Computed values

Task: estimate the r2SCAN with HSE06 band edges result for Nb_Ti in O16Sn7Ti (space group Immm) (remark: further charges may be stable).
Answer: (1+/0) thermodynamic transition level below the conduction band edge 0.58 eV

Task: estimate the r2SCAN with HSE06 band edges result for Cl_O in Li7NbO6 (space group R3) (9b position, fractional coordinates 0.05, 0.35, 0.93) (remark: further charges may be stable; The perfect crystal gains by a distortion that a defect or a carrier set off in another calculation, so it is probably unstable at 0 K, and these numbers are for the undistorted form).
Answer: (1+/0) thermodynamic transition level below the conduction band edge 0.77 eV

Q: What does r2SCAN with HSE06 band edges give for La on Ca's site in Ca2LaNbO6 (space group R3) (site 3a at 0 0 0) (remark: further charges may be stable)?
A: The (1+/0) thermodynamic transition level below the conduction band edge is 0.71 eV.

Q: What does r2SCAN with HSE06 band edges give for Pm on Ba's site in Ba5V3O12F (space group P63/m) (site 4f at 1/3 2/3 0.0) (remark: further charges may be stable; 4f levels left out)?
A: The (1+/0) thermodynamic transition level below the conduction band edge is 0.82 eV.

Task: estimate the r2SCAN with HSE06 band edges result for Ba_Cs in B2CsNbO6 (space group Pmn21) (remark: further charges may be stable).
Answer: (1+/0) thermodynamic transition level below the conduction band edge 0.74 eV

Q: What does DD-RSH-CAM give for Cr_Y in AuS2Y (space group R-3m)?
A: The (0/1-) thermodynamic transition level below the conduction band edge is 1.32 eV.

Task: estimate the r2SCAN with HSE06 band edges result for Ta_Si in O26Si4Sr3Ta6 (space group P-62m) (remark: further charges may be stable).
Answer: (1+/0) thermodynamic transition level below the conduction band edge 0.18 eV

Q: What does r2SCAN with HSE06 band edges give for Ta on Tb's site in TbTaO4 (space group C2/c) (remark: further charges may be stable; 4f levels left out)?
A: The (0/1-) thermodynamic transition level below the conduction band edge is 0.46 eV.